Computed values

Si$_3$N$_4$-covered Si(001), interstitial H (charge -1; 4.6 Å into the amorphous Si3N4 from the interface; nearest its centre are H at 0.0 Å, Si at 1.4 Å and N at 2.2 Å) in a stack / PBEsol on HSE06 geometries (remark: atoms' shifts narrowly missed their lab check; one small model of the interface) / defect-induced initial-state Si 2p CLS of a single atom at 2.6 Å from the centre of the defect -0.26 eV / defect-induced initial-state Si 2p CLS of a single atom at 2.7 Å from the centre of the defect -0.21 eV / defect-induced initial-state Si 2p CLS of a single atom at 2.8 Å from the centre of the defect -0.24 eV / defect-induced initial-state Si 2p CLS of a single atom at 2.9 Å from the centre of the defect -0.15 eV / defect-induced initial-state Si 2p CLS of a single atom at 3.0 Å from the centre of the defect -0.17 eV / defect-induced initial-state N 1s CLS of a single atom at 3.1 Å from the centre of the defect -0.22 eV
oxygen vacancy near the a-Y$_2$O$_3$/a-SiO$_2$ interface, a-SiO$_2$ side, 3.0 Å from interface 1, site with 2 Si nearest neighbors / DFT-HSE06 (remark: one site in one model; a nearby site is lower; a lower state of another sort isn't counted; includes a wider rearrangement of the stack; not converged with the cell's size; this method missed its lab check) / trap energy E$_T$ − E$_V$ for the +2/0 transition, with respect to the a-Y$_2$O$_3$ valence band 1.88 eV / separation between the amorphous Y$_2$O$_3$ conduction-band edge and the +2/0 trap level, E$_C$ − E$_t$ 3.27 eV / trap energy E$_T$ − E$_V$ for the +2/0 transition, with respect to the a-SiO$_2$ valence band 3.30 eV / separation between the amorphous SiO$_2$ conduction-band edge and the +2/0 trap level, E$_C$ − E$_t$ 4.17 eV
Si dangling bond with three Si back-bonds near the SiO$_2$/Si$_{0.75}$Ge$_{0.25}$(001) interface, the Si$_{0.75}$Ge$_{0.25}$ strained to Si, 0.8 Å into the Si0.75Ge0.25 from interface 2, total charge 0, reaction: Si-H + NH3 → Si-NH2 + H2 / RPBE (remark: one path at one site in one model; not checked against measurements) / forward energy barrier 0.93 eV / activation energy for the reverse reaction, E$_a$,r 0.89 eV / reaction energy ΔE$_r$ (E$_{FS}$ − E$_{IS}$) 0.05 eV
Si at the Σ5 symmetric tilt GB in bcc W with boundary plane (210) and tilt axis [001], 1.11 solute atoms/nm² / DFT-r2SCAN (remark: this method missed its lab check) / energy change on moving the solute from its most stable bulk W site to the most stable segregation site (negative if bound) -2.30 eV
2H-AlN, vacancy-yttrium pair (Vac$_{\mathrm{N}}$–Y$_{\mathrm{Al}}$), charge 0, spin 1/2, about Cs symmetry, nucleus: Al with 4 N at 1.88 to 1.93 Å, 4.78 Å from the atom with the most spin / DD-PBE0 on HSE06 geometries / aluminum-27 nuclear quadrupole coupling eQV_zz/h 3.96 MHz / ∫(ρ↑ − ρ↓) dV over the atom's Voronoi cell 0.007 electrons
BN [F-43m], interstitial Al, charge +1 / HSE06 (partly with r²SCAN force constants) + T-matrix (remark: not checked against measurements; the defect's scattering is probably a little low; a charged defect's resonance can depend on the cell's size; from a small supercell, whose images affect the defect strongly) / f$_{res}$,min from the phonon scattering phase shifts, sharp or broad resonance 5.9 THz
gaseous RhF2(OH), name: difluoro(hydroxo)rhodium / G0W0@ωB97X-D3(BJ)//ωB97X-D3(BJ) (remark: not checked against measurements) / binding energy of occupied level 13 counted down from the HOMO, degenerate levels counted once 15.1 eV / binding energy of occupied level 14 counted down from the HOMO, degenerate levels counted once 15.6 eV / binding energy of occupied level 15 counted down from the HOMO, degenerate levels counted once 16.4 eV / binding energy of occupied level 16 counted down from the HOMO, degenerate levels counted once 17.0 eV / binding energy of occupied level 17 counted down from the HOMO, degenerate levels counted once 17.1 eV / binding energy of occupied level 18 counted down from the HOMO, degenerate levels counted once 17.4 eV
amorphous SiO$_2$ (OH/Si = 1/6, modeled as Si$_{36}$O$_{75}$H$_6$), reaction Si-OH + HBr → Si-Br + H2O of one molecule with one Si-OH bond, reaction at Si in 4-fold O coordination, cleaving a representative 1.61 Å bond to O that links 1 H and 1 Si at an angle of 120° / transition-state theory on r²SCAN+rVV10 (remark: not checked against measurements; the glass is a bond-switching model; rough, as the saddle's unstable mode wasn't resolved; leaves out any barrier to the bond's final parting; no tunnelling or back reaction) / decadic logarithm of the kinetic prefactor in s⁻¹ with the zero-point vibrational term at 900 °C 11.9